Compound, Space group, Functional, Largest atomic moment [μB], Magnetisation [T], Lead of parallel spins over the best other order [meV per magnetic atom]
BaCoN, P4/mmm, r2SCAN+rVV10, 1.37, 0.00, -304